1. Bi2CaO6 (space group P4_2/mnm, No. 136), Ti_{Bi} defect, 1 in 8: HSE06 (remark: doubtful: a missing or small moment may come from starting with too little spin, or none) calculated largest gap near EF 1.095 eV, calculated gap between the highest occupied and lowest unoccupied levels 0.000 eV